Calculated properties

Q: What does WC give for Ba2MgCdGa6 (C222)?
A: The density of states within about 0.4 eV of the Fermi level is 0.355 states/eV per atom.

Task: estimate the HSE06 result for LaY2Rh3C6 (C2).
Answer: density of states within about 0.4 eV of the Fermi level 0.106 states/eV per atom and energy of mixing from YRhC2 and LaRhC2 in the Amm2 structure 15.63 meV/atom

Q: What does r²SCAN+SOC give for InGa5P3Sb3 (P3m1) (on the lattice of InGa5P3As3)?
A: The density of states within about 0.4 eV of the Fermi level is 0.116 states/eV per atom.

Q: What does WC give for Eu2NiPdZn2Al4 (Amm2)?
A: The density of states within about 0.4 eV of the Fermi level is 1.644 states/eV per atom, the spin polarisation near the Fermi level is 65.92 % and the largest spin moment on one atom is 6.613 μB.

Q: What does BLYP give for TiB (Cmcm, no. 63)?
A: The density of states within about 0.4 eV of the Fermi level is 0.621 states/eV per atom.

Q: What does rev-vdW-DF2 give for Ti3CoIr2Al6 (Cmmm, no. 65)?
A: The density of states within about 0.4 eV of the Fermi level is 0.668 states/eV per atom.

Task: estimate the r²SCAN+SOC result for Sr3Hf3Sb2P4 (P-1, no. 2).
Answer: density of states within about 0.4 eV of the Fermi level 0.166 states/eV per atom

Task: estimate the HSE06 result for CaAuSb (Amm2, no. 38).
Answer: density of states within about 0.4 eV of the Fermi level 0.216 states/eV per atom

Task: estimate the OFR2 result for delta-AuSn (P63/mmc).
Answer: density of states within about 0.4 eV of the Fermi level 0.333 states/eV per atom

Task: estimate the LDA result for MgZnZr2Bi2 (Imma, no. 74).
Answer: density of states within about 0.4 eV of the Fermi level 0.469 states/eV per atom

Q: What does LAK give for V2MoP3 (R32, no. 155)?
A: The density of states within about 0.4 eV of the Fermi level is 0.489 states/eV per atom.

Q: What does HSE06 give for NbVN2 (P-6)?
A: The density of states within about 0.4 eV of the Fermi level is 0.060 states/eV per atom.

Task: estimate the optPBE-vdW result for W2Mo2Si7Ge (I4mm) (at 3 GPa).
Answer: density of states within about 0.4 eV of the Fermi level 0.147 states/eV per atom

Q: What does HSE06 give for Ru2Rh4In5Ga (I4mm, no. 107)?
A: The density of states within about 0.4 eV of the Fermi level is 0.223 states/eV per atom.

Q: What does LDA give for HgSnS2 (P4/mmm, no. 123)?
A: The density of states within about 0.4 eV of the Fermi level is 0.245 states/eV per atom.

Q: What does LDA give for MgRuO4 (Pnc2, no. 30) (+1.6% (001) biaxial strain, out-of-plane dimension fixed)?
A: The density of states within about 0.4 eV of the Fermi level is 0.613 states/eV per atom, the energy relative to the unstrained cell is 4.978 meV/atom and the mean in-plane stress, positive in tension is 5.490 GPa.

Q: What does HSE06 give for InSb (Cmcm, no. 63)?
A: The density of states within about 0.4 eV of the Fermi level is 0.299 states/eV per atom.

Q: What does r²SCAN+D3(BJ) give for Hf2Zr2Se3S2Te3 (Pm)?
A: The density of states within about 0.4 eV of the Fermi level is 0.148 states/eV per atom and the highest zone-centre vibration of the computed cell is 307.2 cm⁻¹.

Task: estimate the r²SCAN result for Ti2MoAlC2 (P3m1, no. 156).
Answer: density of states within about 0.4 eV of the Fermi level 0.359 states/eV per atom

Q: What does rVV10 give for Zr2SnPtSe8 (P3m1, no. 156) (biaxially strained by +1% in the (0001) plane)?
A: The density of states within about 0.4 eV of the Fermi level is 0.194 states/eV per atom, the energy relative to the unstrained cell is 1.956 meV/atom and the mean in-plane stress, positive in tension is 1.210 GPa.

Q: What does r²SCAN+D3(BJ) give for La2CuAuZn4Ge2 (Amm2, no. 38)?
A: The density of states within about 0.4 eV of the Fermi level is 0.372 states/eV per atom.

Q: What does r²SCAN+SOC give for La2GaGe3 (C2, no. 5)?
A: The density of states within about 0.4 eV of the Fermi level is 0.400 states/eV per atom.

Task: estimate the optB88-vdW result for Nb3Cu2AuZn6 (Cmmm, no. 65).
Answer: density of states within about 0.4 eV of the Fermi level 0.405 states/eV per atom and energy of mixing from NbCuZn2 and NbAuZn2 in the P4/mmm structure 1.067 meV/atom

Q: What does PBEsol+SOC give for Y2Co4SiGeAs2 (Amm2, no. 38)?
A: The density of states within about 0.4 eV of the Fermi level is 0.647 states/eV per atom, the largest spin moment on one atom is 0.600 μB and the largest orbital moment on one atom, in size is 0.033 μB.

Q: What does r²SCAN+SOC give for Hf2ZrTi3N6 (C2/m, no. 12)?
A: The density of states within about 0.4 eV of the Fermi level is 0.386 states/eV per atom.

Task: estimate the SCAN+rVV10 result for Sn2Pb5Si (R3m, no. 160).
Answer: density of states within about 0.4 eV of the Fermi level 0.224 states/eV per atom

Q: What does LDA give for In3NPSb (P1, no. 1)?
A: The density of states within about 0.4 eV of the Fermi level is 0.138 states/eV per atom.

Task: estimate the GGA-PBEsol result for LaLuH4 (P4/nmm, no. 129) (superlattice with a 2 + 2 repeat).
Answer: density of states within about 0.4 eV of the Fermi level 0.257 states/eV per atom, shear modulus (Hill average) 45.12 GPa, Young's modulus (Hill average) 113.7 GPa, Poisson's ratio (Hill average) 0.260, longitudinal speed of sound in a polycrystal 4.391 km/s and transverse speed of sound in a polycrystal 2.502 km/s

Q: What does HISS+SOC give for TiTeH2 (Cm, no. 8)?
A: The density of states within about 0.4 eV of the Fermi level is 0.159 states/eV per atom.

Task: estimate the r²SCAN result for MgLa2 (P4/mmm).
Answer: density of states within about 0.4 eV of the Fermi level 1.196 states/eV per atom

Q: What does HISS give for ordered Ba2Zn0.5Cd0.5 (P2/m, no. 10)?
A: The density of states within about 0.4 eV of the Fermi level is 0.870 states/eV per atom and the energy of mixing from Ba2Zn and Ba2Cd in the I4/mmm structure is 4.677 meV/atom.

Task: estimate the LDA+SOC result for Mn3RhAs (P-4m2).
Answer: density of states within about 0.4 eV of the Fermi level 1.125 states/eV per atom, largest spin moment on one atom 2.556 μB and largest orbital moment on one atom, in size 0.043 μB